DFT (r2SCAN) run on Mo2Al (space group P-3m1), (10-11) surface, 8.8 Å film finished: density of states within about 0.2 eV of the Fermi energy = 0.631 states/eV per atom
PET-OMat-S (machine-learned potential) run on Fe2CoPt2Ni (space group P4mm, no. 99) finished: shear modulus (VRH average) = 88.71 GPa, Young's modulus (Voigt–Reuss–Hill average) = 200.3 GPa, elastic constant C11 = 240.3 GPa, elastic constant C12 = -34.30 GPa, elastic constant C13 = 54.80 GPa, elastic constant C33 = 180.6 GPa
hybrid DFT (HSE06) run on TaNbO4F2 (space group Imm2) finished: crystallographic density Dx = 5.168 g/cm3, mean NN distance = 1.923 Å, mean bond length at the Ta site for 6-fold coordination = 1.961 Å, mean bond length at the Nb site for 6-fold coordination = 1.974 Å
DFT (r2SCAN) run on Y2Zr2O7 (space group C2/m) finished: V/N = 16 Å^3/atom
rVV10 run on TaMo2Se6 (space group Cm, no. 8), nanosheet, 1-layer finished: density of states within about 0.2 eV of the Fermi energy = 0.521 states/eV per atom
DFT (r2SCAN) run on AuSn (110) surface (space group P4/mmm, no. 123), t_film = 9.7 Å finished: mean NN distance = 2.964 Å, film thickness measured between the outermost atomic centers = 7.376 Å, closest atom–atom distance = 2.960 Å
PBEsol+D3(BJ) run on PbO2 (plumbic oxide) (space group Pnma, no. 62), (100) face, t_film = 8.1 Å (remark: doubtful: it includes the strain energy of another functional's geometry) finished: surface energy = 0.9 J/m^2
r²SCAN+rVV10 run on TaGaOCl4 (space group C2), sheet, 2 layers finished: ionization potential (IP) = 7.1 eV